- Ge4Se3S (P-1, #2), Pt replacing Ge, ordered alloy, 2i site coordinated by 1 S and 2 Se, mean distance 2.53 Å: r2SCAN+rVV10 with HSE06 band edges (remark: spin-orbit coupling matters here, and is left out; less sure for a partly filled d or f shell) transition level above valence band (+1/0) 0.19 eV, transition level below conduction band (+1/0) 1.26 eV, transition level above valence band (0/-2) 0.69 eV, transition level below conduction band (0/-2) 0.76 eV